- amorphous phase of LaAlO3, reaction La-O + H2O → La-OH + H-O of one molecule with one La-O bond, at one 2.67 Å bond picked as typical, with the attacked La bonded to 7 O, and the leaving O to 1 Al and 3 La at angles of 100°, 102° and 103° to the bond, before the molecule comes: r2SCAN+rVV10 (remark: a learned potential made the glass) Bader charge of the attacked La 2.15 e, Bader charge of the leaving O -1.54 e